Simulation summary

Formula; Symmetry; Case; Method; Remark; Specific surface energy [J/m2]
SnNiCoSc; F-43m; (3 3 1) slab; r2SCAN; -; 1.7
PF5; P63/mmc; (11-20) surface; r2SCAN+rVV10; -; 0.1
CaRu2GeN; Cmcm; (110) surface; r2SCAN; -; 1.5
B20 OsSi; -; (1 1 1) slab; r2SCAN; may be polar; 2.5